trigonal YAgSeS in P3m1, superlattice with a 1 + 1 repeat / PBEsol / elastic constant C33 104.9 GPa / elastic constant C44 8.34 GPa / highest zone-centre vibration of the computed cell 232.5 cm⁻¹ / Poisson's ratio (Hill average) 0.377 / longitudinal speed of sound in a polycrystal 4.098 km/s / transverse speed of sound in a polycrystal 1.823 km/s
trigonal Co2GaGe2 in P-3m1 / PBEsol / elastic constant C33 342.8 GPa / elastic constant C44 60.91 GPa / Drude plasma energy (mean over directions) 3.959 eV / Drude plasma energy (in the basal plane) 4.302 eV / Drude plasma energy (along c) 3.165 eV / resistivity times mean free path, ρλ (mean over directions) 16.49 10⁻¹⁶ Ω m²
tetragonal Ti4IrPt in P4/mmm / PBEsol / elastic constant C33 241.2 GPa / elastic constant C44 117.0 GPa / Drude plasma energy (mean over directions) 4.320 eV / Drude plasma energy (in the basal plane) 4.619 eV / Drude plasma energy (along c) 3.648 eV / resistivity times mean free path, ρλ (mean over directions) 12.37 10⁻¹⁶ Ω m²
tetragonal ordered K0.5Rb0.5HF2 in I422 / vdW-DF2 / elastic constant C33 52.57 GPa / elastic constant C44 13.07 GPa / Poisson's ratio (Hill average) 0.304 / longitudinal speed of sound in a polycrystal 4.426 km/s / transverse speed of sound in a polycrystal 2.350 km/s / elastic Debye temperature 316.9 K
tetragonal Rb2PoI6 in I4/m / SG4 / elastic constant C33 15.75 GPa / elastic constant C44 2.92 GPa / Poisson's ratio (Hill average) 0.318 / longitudinal speed of sound in a polycrystal 1.654 km/s / transverse speed of sound in a polycrystal 0.855 km/s / elastic Debye temperature 80.74 K
trigonal SrSc2TiO6 in P-3m1 / PBEsol / elastic constant C33 250.6 GPa / elastic constant C44 41.22 GPa / Poisson's ratio (Hill average) 0.376 / longitudinal speed of sound in a polycrystal 7.000 km/s / transverse speed of sound in a polycrystal 3.116 km/s / elastic Debye temperature 447.7 K
rhombohedral Mg2Ni3As in R-3m / PBEsol / elastic constant C33 275.7 GPa / elastic constant C44 60.22 GPa / Drude plasma energy (mean over directions) 4.926 eV / Drude plasma energy (in the basal plane) 3.514 eV / Drude plasma energy (along c) 6.935 eV / resistivity times mean free path, ρλ (mean over directions) 10.96 10⁻¹⁶ Ω m²
Zr2CAs in P63/mmc / PBEsol / elastic constant C33 291.8 GPa / elastic constant C44 145.1 GPa / Poisson's ratio (Hill average) 0.291 / longitudinal speed of sound in a polycrystal 6.358 km/s / transverse speed of sound in a polycrystal 3.451 km/s / elastic Debye temperature 455.0 K